Simulation summary

Q: What does r2SCAN give for Cs2I3O8(IO3) (P63)?
A: The electron eff. mass (ab plane) is 1.9 m₀ and the me*[001] is 35 m₀.

Task: estimate the r2SCAN result for Sc2MgAg (P4/mmm).
Answer: K0 64 GPa

Task: estimate the r2SCAN+rVV10 result for PdNF (P-1).
Answer: Pd 4d projected DOS at the Fermi level (states/eV per Pd atom) 0.62, N 2p projected DOS at the Fermi level (states/eV per N atom) 0.026 and F 2p projected DOS at the Fermi level (states/eV per F atom) 0.10

Q: What does r2SCAN shifted to the HSE06 gap give for Ge7Si9 (P1)?
A: The theoretical blueshift of the absorption onset from the bandgap is 1.31 eV, the direct absorption edge (α = 10 μm⁻¹) is 2.71 eV, the α_dir(589 nm) is 0.42 per μm and the ideal solar cell efficiency η (thickness L = 0.5 μm, direct absorption) is 8.7 %.

Task: estimate the r2SCAN result for Mg2Ge (magnesium germanide) (P-62m).
Answer: unscreened Drude plasma frequency ħω_p 3.19 eV, lowest principal unscreened plasma frequency 2.40 eV, lowest plasmon frequency 13.97 eV, solar absorptivity of the opaque material 47 %, luminous transmittance of a 10 nm thick film 12 % and spectral extent of optical hyperbolicity 0.16 eV

Q: What does r2SCAN+rVV10 give for HfNbTe4 (P-3m1)?
A: The density of states at the Fermi level is 0.38 per eV per atom.

Q: What does r2SCAN+rVV10 give for InTaOI4 (C2)?
A: The n(O 2p) per atom summed over filled states is 4.8, the band center ε_2p − E_VBM of occupied O states is -4.82 eV, the n(I 5p) per atom summed over filled states is 5.1 and the band center ε_5p − E_VBM of occupied I states is -2.63 eV.

Task: estimate the r2SCAN result for RbAgTcF6 (P-31c).
Answer: μ0M 0.25 T